{"compound": "tetragonal La1 P1 Pd2 Sb1", "space_group": "#129", "method": "PBEsol", "heat of formation [eV per atom]": -1.01}